DFT results

r²SCAN+rVV10 run on α-cristobalite SiO2(101) with 4.9 single silanols per nm², surface O atom (bonded to Si, and to Mo of the adsorbate; 0.1 Å above the adsorbate-free surface's top heavy atom) beside the adsorbed product of the step O-MoOCl3* + H2O → O-MoOCl2(OH)* + HCl (earlier: MoOCl4 binds at O-H and loses Cl as HCl), coverage 0.61 per nm² (remark: the product may have lower forms) finished: bond length O-Si = 1.63 Å, bond length O-Mo (to the adsorbate) = 1.88 Å
r²SCAN on r²SCAN+rVV10 geometries run on a-Al2O3 with OH coverage of 7.2 nm⁻², surface O atom (bonded to 3 Al, and to Hf of the adsorbate; 1.8 Å below the adsorbate-free surface's top heavy atom) beside intact adsorbed HfCl4, coverage = 0.90/nm2 (remark: one small patch, and a learned potential made the glass; the surface is metastable, as it has a lower form; a bond of the surface opens) finished: Bader charge of O (ground state) = -1.60 e, Bader charge of O (with the core hole, counting its charge) = -0.94 e
r2SCAN run on interstitial H in amorphous In-Zn-O with an In/Zn atomic ratio of 1/5, independent structural model 4 with 150 atoms (remark: a learned potential made the glass; not checked against measurements; the RPA puts such levels lower in energy; the trap may ionise in a larger cell) finished: transition level below conduction band (+1/-1, between each charge's most stable site) = -0.96 eV
PBEsol on r²SCAN geometries run on one excess Cu atom in hydrogenated a-Si with 10% H, in charge state +1, EF = (E_VBM + E_CBM)/2, averaged over the most favourable site per cell (remark: not checked against measurements; a learned potential made the glass; the glass settled further in some cells) finished: solution energy (against bulk Cu) = 0.10 eV, solution energy (against a free Cu atom) = -3.97 eV
r²SCAN+rVV10 run on P42/nmc-phase Hf0.5Zr0.5O2 with 6.25% Y and 3.12% Ti cation substitution, compensated by vacancies on 1.56% of the O sites, relaxed lattice parameters and positions (zero stress), one Zr15Hf14Y2TiO63 SQS, no configurational averaging (remark: not checked against measurements) finished: Hill bulk modulus = 200 GPa, Hill shear modulus = 67 GPa
B3LYP-D4/C-PCM with 12 explicit outer waters run on [Cu(C3H6NO2)(H2O)] dissolved in water, linear, singlet, ligand bound by 1 amine N; ligand, in any protonation state: β-alaninate finished: mean bond length from Cu to the ligand's amine N = 1.925 Å, mean bond length from Cu to water = 1.918 Å, number of hydrogen bonds donated to the outer waters = 4, number of hydrogen bonds accepted from the outer waters = 4
transition-state theory on r²SCAN+rVV10 run on bare Ru(0001), reaction CoCp(CO)2 → Co(C5H5)(CO)* + CO* (CoCp(CO)2 = dicarbonyl(cyclopentadienyl)cobalt) at a full inhibitor layer of butanethiol (bound by BuSH → C4H9S* + ½ H2; 5.7 per nm²), 1.57 nm² cell, gas at 10 Pa (remark: not checked against measurements; a spectator ligand has slipped on or left its metal; the inhibitors move aside, over an unknown barrier; the product can fall back, so it assumes a further step that takes 1 s; the top may be a constrained point on the way into the layer; with estimated vibrations) finished: log10 of the net rate per site in s⁻¹, ignoring competing reactions (150 °C) = -31.8, log10 of the net rate per site in s⁻¹, ignoring competing reactions (250 °C) = -28.5, log10 of the net rate per site in s⁻¹, ignoring competing reactions (350 °C) = -26.3
HSE06 run on wurtzite Zn0.67Mg0.33O with La on 12.5% of the cation sites and compensating vacancies on 6.25% of the cation sites, stress-free, one quasi-random Zn23Mg16La6O48 cell (remark: not checked against measurements) finished: lattice constant a = 3.347 Å, lattice constant c = 5.165 Å